Computed values

At the DFT-r2SCAN level, tetragonal ThTiO4 (I4_1/a, no. 88) shows a formation energy of -3.75 eV/atom.
According to r2SCAN+rVV10, monoclinic BiIr2AsS2 (P2_1, no. 4) has a formation energy of -0.47 eV/atom.